* Cu2ScGaO4 [P-6m2], 2 + 2 superlattice: SevenNet-l3i5 (machine-learned potential) volume 12.2 A^3/atom
* Hg2PbGeO6 [R-3], 1 + 1 superlattice: MACE-MPA-0 (machine-learned potential) volume 13.0 A^3/atom